* Hf2SiNi4Ge4 (Immm, No. 71): AM05 (remark: doubtful: it includes the strain energy of another functional's geometry) formation energy from the elements -0.45 eV atom⁻¹
* LaYO3 (R-3): TASK computed band gap 5.78 eV
* CoCu3In2 (Cm, No. 8): HSE06 mean density of states in a window of roughly ±0.4 eV centred on E_F 0.264 states/eV per atom, near-E_F spin polarization -15.34 %, highest spin magnetic moment among all atomic sites 1.825 Bohr magnetons
* Be2Si2P3Sb (C2, No. 5): HSE06 formation energy from the elements -0.28 eV atom⁻¹
* Hf2Sn (I4/mmm, No. 139), +3% (001) biaxial strain: HSE06 mean Fermi speed 4.290 10⁵ m/s, E(ε) − E(0) 26.17 meV atom⁻¹, mean in-plane normal stress in the tension-positive convention 6.253 GPa
* Cd2Mn2SeTe3 (P3m1, No. 156): MACE-MPA-0 (machine-learned potential) (remark: without LO-TO splitting) highest-frequency Γ mode without LO–TO splitting 179 cm-1
* FeAgO4 (I-4, No. 82), -0.8% (100) biaxial strain: PBEsol net magnetization 0.16 μB/atom
* Ru2Ge3 (R-3c, No. 167), +1% (10-10) biaxial strain: HSE06 lattice parameter c 18.97 Å, calculated density 8.257 g/cm3, mean nearest-neighbour distance 2.405 Å, shortest Ge–X distance (X in the first shell) 2.403 Å, distance from germanium to the furthest atom in its first coordination sphere 2.517 Å, out-of-plane strain normal to (10-10) -0.965 %; vs measured: unstrained Ru2Ge3 (orthorhombic Ru2Ge3 type, Pbcn): density 9.23 g/cm³ (X-ray density)